DFT results

With r2SCAN+rVV10, we obtain for a single Mn adatom on Ir(111) under 3% of biaxial compression a distance to the nearest Ir atom (at its lowest site) of 2.53 Å, a height above the clean surface's outermost atom (at its lowest site) of 2.04 Å, a Bader charge (at its lowest site) of 0.84 e, a magnitude of its Hirshfeld spin moment (at its lowest site) of 4.44 μB and an energy in the hcp hollow less that in the fcc hollow of -0.018 eV.